First-principles data

- amorphous InGaZnO4 of low density (5.53 g/cm³), nearest metal to an H on metal at an O vacancy holding two H (charge +2): HSE06 ΔSCF on r2SCAN geometries (remark: not checked against measurements; a learned potential made the glass; some sites include a lasting rearrangement of the glass) 1σ scatter in ΔEB(Ga 2p) over 4 sites where the atom is Ga 0.28 eV
- amorphous In-Ga-Zn oxide (In:Ga:Zn = 1:3:2), metal with a share of the trapped electrons at an O vacancy holding one H (charge -1; with two electrons trapped on metals): HSE06 ΔSCF on r2SCAN geometries (remark: not checked against measurements; a learned potential made the glass; some sites may ionize in a larger cell; some sites aren't minima in HSE06; some sites include a lasting rearrangement of the glass; most sites are probably less stable than at charge +1) 1σ scatter in ΔEB(Ga 2p) over 14 sites where the atom is Ga 0.35 eV
- amorphous indium gallium zinc oxide with an atomic ratio of In:Ga:Zn = 3:1:1, nearest metal to an H on metal at an O vacancy holding one H (charge +1): LAK ΔSCF on r2SCAN geometries (remark: not checked against measurements; a learned potential made the glass) 1σ scatter in ΔEB(Ga 2p) over 4 sites where the atom is Ga 0.25 eV
- amorphous indium gallium zinc oxide with an atomic ratio of In:Ga:Zn = 1:2:1, nearest metal to an H on metal at an O vacancy holding one H (charge +1): r2SCAN ΔSCF (remark: not checked against measurements; a learned potential made the glass; some sites include a lasting rearrangement of the glass) 1σ scatter in ΔEB(Ga 2p) over 8 sites where the atom is Ga 0.16 eV
- a-InGaO (In:Ga = 1:1), metal atom (of those within 4 Å) whose 1s level changes most at an O vacancy (charge +2): LAK ΔSCF on r2SCAN geometries (remark: not checked against measurements; a learned potential made the glass; some sites include a lasting rearrangement of the glass) 1σ scatter in ΔEB(Ga 2p) over 6 sites where the atom is Ga 0.50 eV, 1σ scatter in ΔEB(In 3d) over 10 sites where the atom is In 0.53 eV
- amorphous indium gallium zinc oxide with an atomic ratio of In:Ga:Zn = 1:1:2, nearest metal to an H on metal at interstitial H (charge -1): HSE06 ΔSCF on r2SCAN geometries (remark: not checked against measurements; a learned potential made the glass; some sites include a lasting rearrangement of the glass; most sites probably have a lower form) 1σ scatter in ΔEB(Ga 2p) over 5 sites where the atom is Ga 0.22 eV, 1σ scatter in ΔEB(Zn 2p) over 14 sites where the atom is Zn 0.28 eV
- a-InGaO (In:Ga = 3:1), metal atom (of those within 4 Å) whose 1s level changes most at an O vacancy (charge +2): r2SCAN ΔSCF (remark: not checked against measurements; a learned potential made the glass; some sites include a lasting rearrangement of the glass) 1σ scatter in ΔEB(Ga 2p) over 4 sites where the atom is Ga 0.47 eV, 1σ scatter in ΔEB(In 3d) over 12 sites where the atom is In 0.26 eV